{"compound": "reaction Ru(EtCp)2* + H* → Ru(EtCp)* + EtCpH* on Ru/Si-terminated CsCl-type RuSi(110)", "system": "EtCpH: 1-ethylcyclopentadiene", "method": "rev-vdW-DF2", "remark": "this method puts whole depositions too far uphill", "reaction energy at infinite separation of the adsorbed species [eV]": -1.05}
{"compound": "an N vacancy near the interface of Si3N4 on the polar faces of GaN", "system": "5.5 Å into the amorphous Si3N4 from interface 1, the Ga face, (0001), of GaN against Si3N4, at a site bonded to 3 Si", "method": "DFT-HSE06", "remark": "one site in one model; shallow levels aren't counted; includes a wider rearrangement of the stack; the defect moves or rebonds away from this site", "lowest-energy charge state with the Fermi level at the GaN valence band edge [e]": 1, "stable charge state at the CBM of GaN [e]": -1}
{"compound": "gaseous MoO2Cl(NMe2)⁺", "system": "doublet, cation of: chloro(dimethylamido)dioxomolybdenum", "method": "ωB97X-D3(BJ)", "E_ZPE [eV]": 2.419}
{"compound": "amorphous In-Ga-Zn oxide (In:Ga:Zn = 1:1:4)", "system": "O atom (bonded to 1 In, 1 Ga and 2 Zn; 3.65 Å from the defect) at an O vacancy (charge +2; the missing O was bonded to 1 In and 3 Zn; nearest metals Zn at 2.4 Å, Zn at 2.4 Å, Zn at 2.4 Å, In at 2.6 Å and Zn at 3.1 Å)", "method": "DFT-r2SCAN", "remark": "such values missed their lab check; a learned potential made the glass; includes a lasting rearrangement of the glass", "¹⁷O C_Q [MHz]": -1.23, "electric-field-gradient (EFG) asymmetry η": 0.82}
{"compound": "the fcc Rh(111) / MnP-type NiSi(010) junction", "system": "listed from the bottom up, matched at 23:5 surface cells, strained by up to 0.4%, each crystal's close-packed rows turned from the last one's by 3°", "method": "r2SCAN + Landauer transport", "remark": "this method missed its lab check on sharp joins of pure metals; an idealized interface; it has moments that may be an artifact; a lower structure may exist", "specific resistance [fΩ m²]": 1.16, "mean probability of electron backscattering into the lower Rh for incidence from that side [%]": 80.1, "mean electron reflection probability for incidence from the upper NiSi [%]": 22.2, "Landauer conductance per unit cross-sectional area [×10¹⁵ S/m²]": 0.4423}
{"compound": "elementary step CHCCHCHCHO* + O* → CHCCHCHCO* + OH* on Mo(110)", "method": "rev-vdW-DF2", "remark": "this method missed its lab check", "activation energy relative to the separately adsorbed reactants [eV]": 1.42}
{"compound": "hcp Ru (101̄2)[12̄10] symmetric tilt grain boundary containing Cr", "system": "A = 0.69 nm² per solute", "method": "DFT-PBEsol", "remark": "the same calculation in r2SCAN missed its lab check", "solute binding energy at the most stable site relative to a substitutional site in bulk Ru, negative if bound [eV]": -0.51}
{"compound": "the gas-phase dissociative ionization e⁻ + Ti(NEt2)2 → Ti(NEt2) + NEt2⁺ (rearranged) + 2 e⁻", "method": "r2SCAN-D4//ωB97X-D3(BJ)", "remark": "not checked against measurements; a ground state's spin is unsure", "minimum energy thermochemically required for the reaction at 0 K [eV]": 8.68}
{"compound": "amorphous Si₃N₄ with NH₂ and NH surface densities of 4.3 and 4.3 nm⁻², respectively", "system": "Cl atom (bonded to Zr; one of 4 alike) of intact adsorbed ZrCl4, adsorbed at an areal density of 0.86/nm²", "method": "PBEsol ΔSCF on r2SCAN+rVV10 geometries", "remark": "not checked against measurements; one small patch, and a learned potential made the glass; the surface is metastable, as it has a lower form", "ΔBE(Cl 2p3/2) vs. Cl bonded to Zr in ZrCl₄(g) [eV]": -3.66}
{"compound": "reaction Co(EtCp)* → Co(cyclo[C(CHCH3)CHCHCHCH])* + H* on Si-terminated CoSi2(111)", "method": "harmonic transition-state theory on optB88-vdW//rev-vdW-DF2", "remark": "the same calculation in rev-vdW-DF2 missed its lab check on barriers", "log10(k_1/s⁻¹), forward step, T = 200 °C": 3.3, "log10(k_1/s⁻¹), forward step, T = 300 °C": 5.0, "log10(k_1/s⁻¹), forward step, T = 400 °C": 6.3, "log10(k_rev/s⁻¹) at 300 °C, per site at unit coverages": 6.3}
{"compound": "amorphous InGaZnO4 (cooled at 270 K/ps)", "system": "metal with a share of the trapped electrons at an O vacancy (charge 0)", "method": "LAK on r2SCAN geometries", "remark": "such values missed their lab check; a learned potential made the glass; some sites may ionize in a larger cell; some sites aren't minima in HSE06; some sites include a lasting rearrangement of the glass", "gallium-71 quadrupolar coupling magnitude C_Q averaged across 20 sites where the atom is gallium [MHz]": 20.1, "magnitude of the weakest ⁷¹Ga NMR quadrupolar coupling C_Q among 20 such Ga sites [MHz]": 8.7, "greatest absolute value of e²qQ/h (C_Q) for ⁷¹Ga among 20 such sites occupied by gallium [MHz]": 35.1, "1σ spread in the absolute ⁷¹Ga quadrupole coupling constant C_Q across 20 sites where the atom is Ga [MHz]": 6.4, "size of the quadrupole coupling C_Q of ⁷¹Ga (mean over the 16 sites where it's bonded to 3 O) [MHz]": 20.6, "size of the quadrupole coupling C_Q of ⁷¹Ga (mean over the 4 sites where it's bonded to 4 O) [MHz]": 18.3}
{"compound": "gas-phase EI fragmentation pathway HfF₄(NH₃) + e⁻ → [HfF₄]⁺ + NH₃ + 2e⁻", "method": "ωB97M-V//ωB97X-D3(BJ)", "remark": "not checked against measurements", "minimum energy thermochemically required for the reaction at 0 K [eV]": 15.06}